DFT results

tetragonal ZnSnSb2 (#122) by vdW-DF-C09 -> E_form 0.07 eV per atom
orthorhombic IrCo2Cu2Al (#44), at 6 GPa by hybrid DFT (HSE06) -> computed Eg 0.00 eV
MnFe2Pt2Co5 (P4mm) by PET-OMat-S (machine-learned potential) -> cell volume per atom 12.3 Å³/atom
orthorhombic LaAuO2 (#58) by DFT (PBEsol) -> computed Eg 2.12 eV
hexagonal Hf2N2Se (#194), +1.6% biaxial strain in the (0001) plane by DFT (PBEsol) -> cell volume per atom 15.0 Å³/atom
tetragonal ZrNbNi12Sb2 (#139) by hybrid DFT (HSE06) -> density of states N(E) averaged over approximately EF ± 0.4 eV 0.372 states/eV per atom
Hf3Ir2PdZnIn2 (Amm2) by MACE-MPA-0 (machine-learned potential) (remark: without LO-TO splitting) -> highest phonon wavenumber at q = 0 (without LO–TO splitting) 223 cm⁻¹
rhombohedral CuGaSeTe (#160) by rVV10 -> density of states N(E) averaged over approximately EF ± 0.2 eV 0.610 states/eV per atom
LaSb (F-43m) by hybrid DFT (HSE06) -> computed Eg 1.84 eV; vs measured: LaSb (NaCl type, Fm-3m): band gap 0 eV (a metal, no gap)
LiAlSe2 (I-42d), -2.4% uniaxial strain along [100] by DFT (r2SCAN) -> cell volume per atom 23.0 Å³/atom
orthorhombic SrRuO3 (#74), +2% biaxial strain in the (010) plane, other dimensions held by DFT (r2SCAN) -> density of states N(E) averaged over approximately EF ± 0.2 eV 0.273 states/eV per atom, spin polarization near the Fermi level -89.89 %, maximum local spin moment 1.440 μ_B, strain energy 12.55 meV atom⁻¹, mean in-plane stress (negative in compression) 8.283 GPa; vs measured: unstrained SrRuO3 (perovskite, Pnma): ordered moment 1.4 μB (for Ru, neutron diffraction)
anti-K2NiF4-type Ca4As2O, +1.5% biaxial strain in the (100) plane by DFT (r2SCAN) -> computed smallest direct gap 1.756 eV
trigonal CaTiN2O8 (#147) by hybrid DFT (HSE06) (remark: doubtful) -> electron effective mass m* 6.66 m_e
orthorhombic Sr2LiAgP2 (#25) by DFT (PBEsol) -> min. optical phonon freq. at Γ (imag. as negative) 49.12 cm⁻¹
Ti2TaRu3 (Cmmm) by PET-MAD-S 1.6 (machine-learned potential) -> E_form -0.71 eV per atom
lonsdaleite Si, +2.25% shear strain between [11-20] and [0001] by GFN1-xTB (tight binding) -> hole conductivity effective mass (directional harmonic mean) 0.374 m_e, strain energy 1.207 meV atom⁻¹, shear stress component 0.782 GPa; vs measured: unstrained Si (phase not stated): hole mass 0.16 m_e (lowest hole mass)